According to r²SCAN ΔSCF, a Ta atom (bonded to 1 O at 2.07 Å, 5 N at 2.16 to 2.33 Å and 1 Ta at 2.84 Å; bonded to the added O; 1.7 Å into the electrode from the electrode's outer plane) at interstitial O (3.2 Å into the electrode from the electrode's outer plane) in a stack of amorphous HfO2 between TaN(001) electrodes with 4.8 more O per nm² (remark: atoms' shifts narrowly missed their lab check; one small model of the interface; the stack has a lower, rebuilt form; includes a wider rearrangement of the stack) has a core-level Ta 4f binding-energy shift (relative to the same atom without the defect) of -0.72 eV.